DFT results

* tetragonal Ir3Si [I4/mcm]: LDA N(E) within ~0.2 eV of EF 0.594 states/eV per atom
* tetragonal WPd4 [I4/m]: GGA-PBEsol N(E) within ~0.2 eV of EF 0.738 states/eV per atom, G_Hill 96.32 GPa, VRH-averaged elastic modulus E 255.5 GPa, elastic tensor component C11 347.3 GPa, elastic tensor component C12 174.7 GPa, elastic tensor component C13 207.5 GPa
* tetragonal Ta8Sb [I4/mmm]: AM05 N(E) within ~0.2 eV of EF 0.988 states/eV per atom
* orthorhombic Sc2MnCuSi4 [Amm2], (001)-plane biaxial strain: +2.4%: r²SCAN N(E) within ~0.2 eV of EF 0.434 states/eV per atom, strain energy per atom 16.40 meV/atom, mean in-plane stress σ∥ (positive = tensile) 7.426 GPa
* tetragonal CoPt7 [I4/mmm], (001)-plane biaxial strain: +0.8%: GGA-PBEsol N(E) within ~0.2 eV of EF 1.393 states/eV per atom, near-EF spin polarization -23.60 %, maximum spin magnetic moment on a single atom 2.031 μ_B, strain energy per atom 1.855 meV/atom, mean in-plane stress σ∥ (positive = tensile) 2.615 GPa
* trigonal Nb4V2Mo3 [P-3m1], (0001)-plane biaxial strain: +2%: r2SCAN+rVV10 N(E) within ~0.2 eV of EF 1.016 states/eV per atom
* orthorhombic Rb2CuPo2 [Ibam]: GGA-PBEsol N(E) within ~0.2 eV of EF 0.847 states/eV per atom
* tetragonal Au4Si [I4/m]: BEEF-vdW N(E) within ~0.2 eV of EF 0.325 states/eV per atom